Calculated properties

Y2Ru2O7 (yttrium ruthenate) [No. 227], B_i center by r²SCAN → binding energy E_b of one inserted B atom 0.29 eV, relaxation volume of one B interstitial 7.6 Å^3, net spin moment change of the simulation cell after inserting one boron atom 1 Bohr magnetons
Zr3Y5N8 [No. 166], B_i center by r²SCAN (remark: with one N atom pushed out of its site) → binding energy E_b of one inserted B atom -3.45 eV, relaxation volume of one B interstitial 16.7 Å^3
Sc2O3 (scandium oxide) [No. 167], B_i center by r²SCAN → binding energy E_b of one inserted B atom -4.70 eV, relaxation volume of one B interstitial 7.8 Å^3, net spin moment change of the simulation cell after inserting one boron atom 1 Bohr magnetons
Zr3Sc5N8 [No. 166], B_i center by r²SCAN (remark: with one N atom pushed out of its site) → binding energy E_b of one inserted B atom -4.75 eV, relaxation volume of one B interstitial 15.1 Å^3
Y2PtGe [P21/m], interstitial B by r²SCAN → binding energy E_b of one inserted B atom -1.11 eV, relaxation volume of one B interstitial 3.8 Å^3, net spin moment change of the simulation cell after inserting one boron atom 0.00 Bohr magnetons
Ni5B2 [No. 15], B_i center by r²SCAN → binding energy E_b of one inserted B atom -0.13 eV, relaxation volume of one B interstitial 6.4 Å^3, net spin moment change of the simulation cell after inserting one boron atom 0.00 Bohr magnetons
Hf3GeN [No. 63], B_i center by r²SCAN → binding energy E_b of one inserted B atom -1.59 eV, relaxation volume of one B interstitial 9.7 Å^3, net spin moment change of the simulation cell after inserting one boron atom 0.00 Bohr magnetons
Zr3PbO [Cmcm], interstitial B by r²SCAN (remark: with one O atom pushed out of its site, with the framework broken) → binding energy E_b of one inserted B atom 1.50 eV
Hf3N [R-3c], interstitial B by r²SCAN → binding energy E_b of one inserted B atom 0.60 eV, relaxation volume of one B interstitial 6.3 Å^3, net spin moment change of the simulation cell after inserting one boron atom 0.00 Bohr magnetons
Cu4Hf3Si2 [No. 189], B_i center by r²SCAN → binding energy E_b of one inserted B atom -1.03 eV, relaxation volume of one B interstitial 8.8 Å^3, net spin moment change of the simulation cell after inserting one boron atom 0.00 Bohr magnetons
VTe4 [No. 124], B_i center by r²SCAN+rVV10 → binding energy E_b of one inserted B atom -2.18 eV, relaxation volume of one B interstitial 4.8 Å^3, net spin moment change of the simulation cell after inserting one boron atom 1.26 Bohr magnetons
Ta2Al4C5 [R-3m], interstitial B by r²SCAN → binding energy E_b of one inserted B atom -0.44 eV, relaxation volume of one B interstitial 3.0 Å^3, net spin moment change of the simulation cell after inserting one boron atom 0.00 Bohr magnetons
TaHf2C2 [No. 15], B_i center by r²SCAN → binding energy E_b of one inserted B atom 1.43 eV, relaxation volume of one B interstitial 2.8 Å^3, net spin moment change of the simulation cell after inserting one boron atom 0.00 Bohr magnetons
SnPb3Te4 [No. 123], B_i center by r²SCAN+rVV10 → binding energy E_b of one inserted B atom -3.11 eV, relaxation volume of one B interstitial 18.8 Å^3, net spin moment change of the simulation cell after inserting one boron atom 0.00 Bohr magnetons
Pt3Co13 [No. 187], B_i center by r²SCAN → binding energy E_b of one inserted B atom -0.42 eV, relaxation volume of one B interstitial 6.3 Å^3, net spin moment change of the simulation cell after inserting one boron atom -1.06 Bohr magnetons
Cu4Ge [No. 87], B_i center by r²SCAN → binding energy E_b of one inserted B atom -1.85 eV, relaxation volume of one B interstitial 11.6 Å^3, net spin moment change of the simulation cell after inserting one boron atom 0.00 Bohr magnetons
BiIn2Te3 [Immm], interstitial B by r²SCAN+rVV10 → binding energy E_b of one inserted B atom -2.08 eV, relaxation volume of one B interstitial 12.3 Å^3, net spin moment change of the simulation cell after inserting one boron atom 0.00 Bohr magnetons
V5TaC4 [No. 12], B_i center by r²SCAN → binding energy E_b of one inserted B atom 0.94 eV, relaxation volume of one B interstitial 5.6 Å^3, net spin moment change of the simulation cell after inserting one boron atom 0.00 Bohr magnetons
Ta2Nb3 [Fmmm], interstitial B by r²SCAN → binding energy E_b of one inserted B atom 0.14 eV, relaxation volume of one B interstitial 10.8 Å^3, net spin moment change of the simulation cell after inserting one boron atom 0.00 Bohr magnetons
Ir3Si2 [No. 164], B_i center by r²SCAN (remark: sensitive to the k-mesh) → binding energy E_b of one inserted B atom -1.51 eV
HfZr4O [C2/c], interstitial B by r²SCAN → binding energy E_b of one inserted B atom 0.80 eV, relaxation volume of one B interstitial 9.0 Å^3, net spin moment change of the simulation cell after inserting one boron atom 0.00 Bohr magnetons
Zr5CN4 [R-3m], interstitial B by r²SCAN → binding energy E_b of one inserted B atom -3.33 eV, relaxation volume of one B interstitial 6.6 Å^3, net spin moment change of the simulation cell after inserting one boron atom 0.00 Bohr magnetons
Mo2Si [No. 140], B_i center by r²SCAN → binding energy E_b of one inserted B atom -1.54 eV, relaxation volume of one B interstitial 8.9 Å^3, net spin moment change of the simulation cell after inserting one boron atom 0.00 Bohr magnetons
Al3ScN4 [No. 8], B_i center by r²SCAN (remark: with the framework broken) → binding energy E_b of one inserted B atom -4.05 eV
ZrMg4N4 [No. 2], B_i center by r²SCAN → binding energy E_b of one inserted B atom -1.13 eV, relaxation volume of one B interstitial 3.9 Å^3, net spin moment change of the simulation cell after inserting one boron atom 1 Bohr magnetons
IrGe4 [No. 152], B_i center by r²SCAN → binding energy E_b of one inserted B atom -1.82 eV, relaxation volume of one B interstitial 3.2 Å^3, net spin moment change of the simulation cell after inserting one boron atom 0.00 Bohr magnetons
GaTi4N3 [P63/mmc], interstitial B by r²SCAN → binding energy E_b of one inserted B atom -1.49 eV, relaxation volume of one B interstitial 1.2 Å^3, net spin moment change of the simulation cell after inserting one boron atom 0.00 Bohr magnetons
Zr3ScN4 [No. 221], B_i center by r²SCAN (remark: with one N atom pushed out of its site, sensitive to the k-mesh) → binding energy E_b of one inserted B atom -3.77 eV
ZnRh [No. 221], B_i center by r²SCAN → binding energy E_b of one inserted B atom -0.17 eV, relaxation volume of one B interstitial 10.7 Å^3, net spin moment change of the simulation cell after inserting one boron atom 0.00 Bohr magnetons
Al2Ta3C [No. 213], B_i center by r²SCAN (remark: with one C atom pushed out of its site) → binding energy E_b of one inserted B atom -1.54 eV, relaxation volume of one B interstitial 9.1 Å^3
TiHf12N7 [No. 148], B_i center by r²SCAN → binding energy E_b of one inserted B atom 1.78 eV, relaxation volume of one B interstitial 6.3 Å^3, net spin moment change of the simulation cell after inserting one boron atom 0.00 Bohr magnetons
In4As3P [No. 215], B_i center by r²SCAN+rVV10 (remark: may include the filling of a band) → binding energy E_b of one inserted B atom -3.85 eV